We ran harmonic transition-state theory on r²SCAN+rVV10//rev-vdW-DF2 on the dissociation of adsorbed MoCl5 into adsorbed MoCl4 and Cl on Cl-precovered Mo(110) (5.3 Cl atoms per nm²) (slab cell with a surface area of 1.12 nm²) (remark: the same calculation in rev-vdW-DF2 missed its lab check on clean surfaces' barriers; the layer rearranges into a higher form than its reference, and a lower one may exist; it may split as it lands; the barrier may be too low, as DFT didn't follow the whole path) and found that its log10 of the forward rate constant in s⁻¹ at 200 °C is 7.9, its log10 of the forward rate constant in s⁻¹ at 300 °C is 8.7, its log10 of the forward rate constant in s⁻¹ at 400 °C is 9.2 and its log10 of the backward rate constant in site⁻¹ s⁻¹ at 300 °C and unit coverages is -1.7.

When a Ga atom (with a share of the trapped electrons; neighbours O at 1.89, 1.90 and 1.95 Å; nearest metal Zn at 2.42 Å; 1.75 Å from the defect) at an O vacancy (charge 0; the missing O was bonded to 1 In, 1 Ga and 1 Zn; nearest metals Zn at 1.7 Å, Ga at 1.7 Å, In at 2.5 Å, Ga at 2.6 Å and In at 2.9 Å) in amorphous InGaZnO4 is calculated with r²SCAN ΔSCF (remark: not checked against measurements; a learned potential made the glass; includes a lasting rearrangement of the glass), the Ga 2p core-level binding energy shift relative to the Ga average in the defect-free film is -0.90 eV.

When perovskite SrTiO3 with 5 Ba for Sr in 8 formula units (one quasi-random cell, stress-free, space group Cm, pseudocubic axes a ≤ b ≤ c) is calculated with r²SCAN+rVV10 (remark: this method missed its lab check; the cell is polar, so this may be a frozen ferroelectric's response; omits the quantum motion that keeps real SrTiO3 non-polar), the soft-mode frequency along the a axis is 150 cm⁻¹, the soft phonon frequency for polarization along b is 156 cm⁻¹, the soft-mode frequency ωs in the c direction is 156 cm⁻¹, the relative contribution of the soft mode to the lattice dielectric constant along a is 0.22, the proportion of the ionic dielectric response along b arising from the soft phonon is 0.11 and the relative weight of the soft mode in the phonon part of the permittivity (E ∥ c) is 0.11.

We ran RPBE + Boltzmann transport with electron-phonon scattering on ε-titanium(II) hydride (remark: the same calculation in r2SCAN missed its lab check on Hall coefficients for a constant mean free path) and found that its low-field Hall coefficient R0 for H ∥ a at T = 295 K is -2.61 ×10⁻¹⁰ m³/C, its RH (ordinary, B → 0, B ∥ c, T = 295 K, negative if electron-like) is -6.23 ×10⁻¹⁰ m³/C, its directionally averaged low-field Hall coefficient R0 at T = 295 K is -3.82 ×10⁻¹⁰ m³/C and its lattice-scattering-limited Hall mobility at 295 K based on averages over directions is 9.8 cm² V⁻¹ s⁻¹.

When the reactant complex (RC) for MoOF4 + Si(OCH3)(OSiH3)3 → MoO(OSi(OSiH3)3)F3 + CH3F in the gas phase (singlet; second reactant: a molecular model of a methoxy group; surface modeled: silica) is calculated with r²SCAN-D4//ωB97X-D3(BJ) (remark: not checked against measurements), the ΔH_298 with respect to the isolated reactants is -74.2 kJ mol⁻¹.

We ran rev-vdW-DF2 on r²SCAN+rVV10 geometries on one H2 molecule in non-crystalline Ta2O5 (at the minimum-energy site of one simulation cell, centre 2.66 Å from the closest atom of the guest-free glass, closest contact H···O = 2.41 Å) (remark: not checked against measurements; a learned potential made the glass) and found that its energy of solution from the gas phase (negative if energetically favourable) is -0.08 eV.

We ran PBEsol ΔSCF on r²SCAN+rVV10 geometries on a surface O atom (bonded to Si, and to Hf of the adsorbate; 0.1 Å above the adsorbate-free surface's top heavy atom) beside the adsorbed product of the step O-Hf(MeCp)2(OMe)* → O-HfH(MeCp)2* + H2C=O (earlier: Hf(MeCp)2Me(OMe) binds at O-H and loses Me as CH4) on (101) surface of α-cristobalite SiO2 with a single-silanol density of 4.9 nm⁻² (surface coverage 0.61 nm⁻²) (remark: its lab check passed, but had no case like this; the product may have lower forms) and found that its O 1s binding energy (referenced to the vacuum level of the adsorbate-free surface, calibrated to one measured line) is 536.63 eV and its O 1s binding energy shift relative to the substrate peak is -1.31 eV.

When a free-standing (100) film of 8 cation layers cut from tetragonal (P42/nmc) HfO2 (indexed on a 3.6 × 3.6 × 5.2 Å cell, with 1 NH3 taken up on each face per 37 Å² cell) is calculated with one-shot HSE06 on r²SCAN+rVV10 orbitals and geometries (remark: this method missed its lab check; it may have no barrier to the lower form; sensitive to the arrangement of H; only metastable; the k-mesh can miss a band edge), the ionisation potential from the bulk valence band maximum averaged over the two faces is 6.99 eV.

When Pt2Al [Pnma] (crystal structure from r2SCAN, cell edges b, a, c in order of increasing length) is calculated with PBEsol + Boltzmann transport with a constant mean free path (remark: not checked against measurements), the [ρ(B) − ρ(0)]/ρ(0) (orbital, B ⊥ J, mean of three axes, Bλ = 100 T nm) is 1.4 %, the [ρ(B) − ρ(0)]/ρ(0) (orbital, B ⊥ J, mean of three axes, Bλ = 1000 T nm) is 43 %, the longitudinal orbital MR (three-axis average, field × mean free path = 100 T nm) is 0.79 % and the longitudinal orbital MR (three-axis average, field × mean free path = 1000 T nm) is 21 %.

We ran BEEF-vdW on rev-vdW-DF2 geometries on an ordered monolayer of the phosphonic acid C6H7O3P (R-PO(OH)2 → RPO3H* + ½ H2, R = phenyl) on bare TiN(100) surface (4.48 × 10¹⁴ molecules/cm², 2 per cell) (remark: this kind of calculation missed its lab check; such changes were mostly too negative) and found that its Φ_coated − Φ_uncoated is 0.21 eV.

When the Cu_Pb defect in Pb2ZrTiO6 (lead zirconate titanate 50/50) [R3m] (3a site, CN = 9 (O), d_avg = 2.77 Å) is calculated with DFT-r2SCAN, the dNN(Cu–O) at q = +1 is 1.84 angstrom, the off-center displacement of Cu (charge state +1) is 1.49 angstrom, the dNN(Cu–O) at q = 0 is 1.96 angstrom, the off-center displacement of Cu (charge state 0) is 1.44 angstrom, the dNN(Cu–O) at q = -1 is 1.92 angstrom and the off-center displacement of Cu (charge state -1) is 1.41 angstrom.

When iPr-dad adsorbed on Ni-terminated δ-Ni2Si(100) (axes b < a < c) (iPr-dad: 1,4-diisopropyl-1,4-diazabutadiene) is calculated with r²SCAN+rVV10//rev-vdW-DF2 (remark: the same calculation in rev-vdW-DF2 missed its lab check on binding energies), the free energy of adsorption with harmonic vibrational contributions at 200 °C and 10 Pa is -1.55 eV, the free energy of adsorption with harmonic vibrational contributions at 300 °C and 10 Pa is -1.22 eV and the free energy of adsorption with harmonic vibrational contributions at 400 °C and 10 Pa is -0.90 eV.

We ran ωB97X-D3(BJ) on gaseous C2F3I (name: trifluoroiodoethylene) and found that its length of the shortest C-F bond is 1.316 angstrom, its max. C-F bond distance is 1.338 angstrom, its R_C–C is 1.323 angstrom and its R_C–I is 2.052 angstrom.

We ran r²SCAN + T-matrix and Boltzmann transport on the Ca_Ga defect in β-gallium sesquioxide [C2/m] (Ga(oct) site, q = -1, N_def = 1×10²⁶ m⁻³, 300 K, relaxation-time approx., no scattering by free electrons or holes) (remark: this method missed its lab check on dopants that give free carriers; the defect's scattering is probably a little low) and found that its phonon frequency at 50% thermal conductivity accumulation is 2.1 THz and its phonon mean free path (MFP) at which cumulative κ reaches 50% of the total is 81 nm.

We ran transition-state theory on CCSD(T)//PBE0-D3(BJ) on the gas-phase reaction ZrCp2Cl2 + H2O → ZrCp2Cl(OH) + HCl (remark: not checked against measurements; the saddle lies below the separated products; the barrier from the reactants' complex may be much higher) and found that its log10(k_obs/s⁻¹) under pseudo-first-order conditions, 100 Pa co-reactant, 200 °C is -1.5, its log10(k_obs/s⁻¹) under pseudo-first-order conditions, 100 Pa co-reactant, 300 °C is -0.9 and its log10(k_obs/s⁻¹) under pseudo-first-order conditions, 100 Pa co-reactant, 400 °C is -0.5.

We ran r²SCAN on r²SCAN+rVV10 geometries on a Cl atom (bonded to Si, and to Ni of the surface) of intact adsorbed SiMe3Cl on clean (010)-oriented NiSi surface (Pnma convention, b shorter than a and c) (surface coverage 0.89 nm⁻²) (remark: the thin slab distorts; the surface is metastable, as it has a lower form; at best metastable, as a reacted form is lower) and found that its initial-state Bader charge of Cl (no core hole) is -0.76 e, its atoms-in-molecules (AIM) charge on Cl with the core vacancy present and its charge counted is -0.10 e and its ΔN_Bader of the adsorbate (core-hole state minus ground state, overestimates charge transfer) is 0.30.

We ran rev-vdW-DF2 on CCHCHCCHC adsorbed on Ru(0001) and found that its nearest-neighbour C_ads–Ru_surf distance is 2.00 angstrom, its longest C–C bond in the adsorbed species is 1.47 angstrom and its max. C-H bond length (adsorbate) is 1.10 angstrom.

We ran CCSD(T)//ωB97X-D3(BJ) on the gas-phase ion-pair formation e⁻ + BHFCl → BHCl⁺ + F⁻ + e⁻ (remark: not checked against measurements) and found that its thermochemical threshold at 0 K is 11.40 eV.

We ran r²SCAN+rVV10 on Pca21-phase Hf0.5Zr0.5O2 doped with 6.25% La and 6.25% Sc (cation-site basis) and containing 3.12% compensating O vacancies (O-site basis) (unstressed, disorder represented by a single Hf14Zr14La2Sc2O62 quasirandom cell) (remark: the polar phase is strongly distorted) and found that its Bader charge of La (average) is 2.15 e, its Bader charge of Hf (average) is 2.72 e, its Bader charge of Zr (average) is 2.68 e, its Bader charge of Sc (average) is 2.13 e and its Bader charge of O (average) is -1.36 e.

We ran ωB97M-V/SMD//B3LYP-D4 with no outer waters on the aqueous conversion of [CeCl(H2O)7]²⁺ (dodecahedral, doublet) to [CeCl(H2O)8]²⁺ (capped square antiprismatic, doublet) (balanced by liquid water) (remark: not checked against measurements) and found that its change in standard Gibbs free energy at 25 °C is -3.2 kJ mol⁻¹.

We ran rev-vdW-DF2 on the AlCl3* + ScCl3* → AlCl4* + ScCl2* step on the (111) surface of Al3Sc with mixed Al/Sc termination (remark: this method missed its lab check; only an estimate, as no saddle converged; further bonds break past the saddle; the top lies below the separated reactants or products) and found that its reaction barrier referenced to the separately adsorbed reactants is 0.35 eV.

We ran r²SCAN-D4/SMD//B3LYP-D4 on aqueous-phase Si-N cleavage by HF + HCl in Si(NH2)3-NH2 (SiN cluster model) (reactants plus 3 explicit H2O, preformed etchant complex conc. 1 M, associative mechanism) (remark: this method missed its lab check; the change with temperature is unreliable; ωB97M-V's Si-N barriers are far below those from measured etch rates) and found that its log10 of the per-bond transition state theory rate in s⁻¹ at 80 °C with 1 M preformed etchant complex is 6.6.

We ran r²SCAN+rVV10 on the 180° domain wall on (10-10) in wurtzite Al0.741Mg0.130Zr0.130N (the zigzag inversion boundary IDB*, one random arrangement of 216 sites) and found that its single-domain lattice constant a is 3.216 angstrom and its c_single-domain is 5.008 angstrom.

When La/Ta co-substituted Pca2₁ ZrO2 (La on 3.12% of cation sites, Ta on 3.12% of cation sites) (σ = 0, Zr30LaTaO64 SQS (one configuration), monodomain, direction 1 = longest axis, direction 3 = +P defined from the fluorite structure) is calculated with DFT (LDA) (remark: not checked against measurements), the piezoelectric charge coefficient (d33) is -4.1 pm/V, the piezoelectric charge coefficient (d31) is -1.2 pm/V, the piezoelectric charge coefficient (d32) is -2.5 pm/V, the piezoelectric charge coefficient (d15) is -2.0 pm/V, the piezoelectric charge coefficient (d24) is 9.6 pm/V and the clamped-film piezoelectric coefficient d33,f along c is -5.40 pm/V.

We ran a collision-limit estimate on CCSD(T)//PBE0-D3(BJ) on the gas-phase reaction Hf(OMe)4(OMe2) → Hf(OMe)4 + Me2O (remark: not checked against measurements) and found that its maximum possible log10 k∞ at 200 °C, k∞ in s⁻¹ is 11.9 and its maximum possible log10 k∞ at 300 °C, k∞ in s⁻¹ is 12.8.

We ran r²SCAN+rVV10 on an N atom (in C8H24N4Ta; bonded to 2 C and Ta, and to Ru of the surface; one of 2 alike) of reacted Ta(NMe2)5 (split into C8H24N4Ta (on Al and Ru), C2H5N (on Al and Ru) and H (on Ru)) on bare RuAl(110) (coverage 1.00 per nm²) (remark: other products may be lower) and found that its N–C bond length is 1.46 angstrom, its N–Ta bond length is 2.17 angstrom, its N–Ru bond length to the surface is 2.20 angstrom and its height z (z = 0 at the top heavy atom of the adsorbate-free surface) is 2.5 angstrom.

When the reaction Zr* + 4 F* + 2 HI(g) → Zr vacancy + ZrF2I2(g) + 2 HF(g) at a top Zr atom (originally bonded to already come out onto the surface, 6.4 Å from its site, and has 6 F) on fluorinated (-111)-oriented slab of monoclinic ZrO2 with 18.0 × 10¹⁴ fluorine atoms per cm² (1.33 nm² cell of a rebuilt version of the surface) is calculated with ωB97M-V//r²SCAN+rVV10 (remark: r2SCAN+rVV10 missed its lab check on which materials etch; the surface has many rebuilt forms, and lower ones may exist; the surface is metastable, as it has a lower form), the ΔE_overall per atom removed is 3.25 eV.

When a free-standing ZrO2 slab (parent phase: tetragonal P42/nmc, orientation: (110), cation layers: 6) (indexed in a 3.6 × 3.6 × 5.2 Å basis, double-sided H2O adsorption, 2 per side per 26 Å² cell) is calculated with r²SCAN+rVV10 (remark: not checked against measurements), the mean effective coordination number CN_eff for cation plane 1 from the top surface and its counterpart from the bottom surface is 7.6, the mean effective coordination number CN_eff for cation plane 2 from the top surface and its counterpart from the bottom surface is 6.3 and the mean effective coordination number CN_eff for cation plane 3 from the top surface and its counterpart from the bottom surface is 6.8.

When interstitial H (charge -1; 4.5 Å into the amorphous SiO2 from the interface; nearest its centre are H at 0.0 Å, Si at 1.5 Å and O at 2.3 Å) in a stack of atomistic model 3 of SiO2 on the (001) surface of silicon is calculated with PBEsol on HSE06 geometries (remark: atoms' shifts narrowly missed their lab check; one small model of the interface), the defect-induced initial-state Si 2p core-level shift for one atom 1.5 Å from the defect center is -1.77 eV, the mean defect-induced chemical shift of the oxygen 1s binding energy (initial state, 2 atoms at 2.3 Å from the defect centre) is -2.22 eV, the defect-induced ΔEB(O 1s) (initial state, one atom 2.8 Å from the defect center, lower of 2 distinct values there) is -1.57 eV, the change in O 1s binding energy on introducing the defect (initial-state model, single atom, higher in value of 2 kinds of site 2.8 Å from the defect centre) is -1.40 eV, the defect-induced initial-state Si 2p core-level shift for one atom 2.9 Å from the defect center is -1.23 eV and the defect-induced initial-state O 1s core-level shift for one atom 3.0 Å from the defect center is -0.73 eV.

When the reaction Al* + 3 F* + 2 C2H6(g) → AlF(C2H5)2(g) + 2 HF(g) at the added Al atom (originally bonded to 5 F) on α-AlF3(01-12) with one added AlF3 unit (1.92 nm² cell) is calculated with RPBE//r²SCAN+rVV10 (remark: r2SCAN+rVV10 missed its lab check on which materials etch), the ΔE_overall per atom removed is 5.61 eV.

When the O-site F dopant in amorphous InGaZnO (In/Ga/Zn = 1/4/1) (mean across sites, EF at CBM, reservoirs ½F2 and ½O2) is calculated with HISS (remark: a learned potential made the glass; not checked against measurements), the energy of formation for charge state +1 is 0.00 eV.

We ran B2GP-PLYP-D3(BJ)//ωB97X-D3(BJ) on the gas-phase ion-pair formation e⁻ + ZnEt(OtBu) → ZnEt⁻ + OtBu⁺ (rearranged) + e⁻ (remark: not checked against measurements) and found that its thermochemical threshold at 0 K is 8.94 eV.